Within HSE06, the (010) face of HgIn₂PbCl₄ (C2/m) (6.5 Å film) is found to have an average nearest-neighbor distance of 2.874 angstrom, a vertical distance between the film's topmost and bottommost nuclei of 5.120 angstrom and a shortest interatomic distance of 2.715 angstrom.

Within LDA, the (101) face of ThCr2Si2-type LaCo₂P₂ (3.5 Å film) is found to have a magnetic moment of 0.2 μB per atom.

Within PBEsol, the (001) surface of NaGaAs (C2/m) (7.1 Å film) is found to have a valence band maximum below the vacuum level of 3.2 eV.

A neutral barium vacancy (V(Ba)) in BaPt₂CuGa₄ (R3̄m) (32-atom cell) was studied in r2SCAN, where its DOS near EF (about ±0.4 eV) equals 0.350 states/eV per atom.

Nitrogen on the oxygen site (N(O)) (next to 1 Si) in HfTi₂SiO₈ (P2) (1 in 16) was studied in r2SCAN, where its total magnetization of the cell equals 1 μB and its maximum atom-resolved spin moment equals 0.663 μB.

Within PBEsol, ScMg₂Cu₂ (P1̄) (remark: doubtful: a reported test of magnetic order or of stability may not show what is said of it) is found to have a bulk modulus B0 of 68 GPa.

A neutral S vacancy (site 3 of 3) in Zn6S3Se2Te (P3m1) (36-atom cell, from the pure elements) was studied in PBEsol, where its formation energy E_f equals 3.7 eV.

Within r2SCAN+D3(BJ), Ba2CdSb2 (Ibam) (remark: doubtful: it includes the strain energy of another functional's geometry) is found to have a formation energy of -1.1 eV atom⁻¹.

Neutral antisite phosphorus on the indium sublattice (P(In)) (site 2 of 3) in In₇GaP₈ (Fmm2) (32-atom cell) was studied in r2SCAN, where its mean outward displacement of first-shell atoms from the defect site equals -0.099 angstrom and its maximum atomic displacement in the host lattice equals 0.202 angstrom.

The (001) face of HfCoSi₂ (Cmcm) (3.9 Å film) was studied in HSEsol, where its theoretical bandgap energy equals 0.0 eV.

The (010) face of Ag₂AsS₃ (Imm2) (17.1 Å film) was studied in LDA, where its DOS near EF (about ±0.2 eV) equals 0.394 states/eV per atom.

Within LDA, KMnF₄ (P2₁/c) is found to have a theoretical width of the largest electronic gap close to EF of 0.967 eV and a theoretical occupied-unoccupied gap of 0.967 eV.

Au substituting for As in Cu3AsS4 (I-42m) (1 in 4) was studied in optB88-vdW, where its DOS near EF (about ±0.4 eV) equals 0.420 states/eV per atom.

Within vdW-DF3-opt1, the (100) face of SrRuPF (P4/nmm) (6.0 Å film) (remark: doubtful: it includes the strain energy of another functional's geometry) is found to have a surface energy γ of 1.5 J m⁻².

Rh₇Al₃ (C2/m) was studied in r2SCAN, where its unit-cell edge length a equals 13.26 angstrom, its unit cell dimension b equals 4.084 angstrom, its lattice parameter c equals 5.206 angstrom, its theoretical density equals 9.762 g/cm3, its average nearest-neighbor distance equals 2.509 angstrom and its lattice angle β of the conventional cell equals 104.8 °.

Pt₂PdB (Cmcm) was studied in MACE-MPA-0 (machine-learned potential), where its volume per atom equals 14 Å3/atom.